crystal & space group & functional & result \\
\hline
Ca5CAs2 & P212121 & r²SCAN & density ρ 2.88 g/cm^3; decomposition energy (negative if stable) 174 meV atom⁻¹; cohesive energy Ec 3.73 eV/atom \\
Zn2ZrGeN4 & Cm & r²SCAN & density ρ 6.14 g/cm^3; decomposition energy (negative if stable) 34 meV atom⁻¹; cohesive energy Ec 4.65 eV/atom \\
Mn2NiSn & F-43m & r²SCAN & V/N 14.8 A^3/atom \\
Cd2SeI2 & Cmc21 & r²SCAN+D4 & density ρ 5.10 g/cm^3; decomposition energy (negative if stable) 13 meV atom⁻¹ \\